r2SCAN predicts that a Si dangling bond (backed by three Si, a model of the Pb1 centre) with added H near the interface of Si(001)/SiO2 interface, model 2 (at a depth of 1.1 Å in the Si from interface 2) (remark: one site in one model; a lower structure may be missing; the same calculation in HSE06 missed its lab check) has a binding energy (positive if bound) relative to interstitial H 7.0 Å into the Si (Fermi level at the VBM of Si) of 2.02 eV, a binding energy (positive if bound) relative to interstitial H 7.0 Å into the Si (Fermi level at mid-gap of Si) of 2.40 eV and a binding energy (positive if bound) relative to interstitial H 7.0 Å into the Si (Fermi level at the CBM of Si) of 2.35 eV.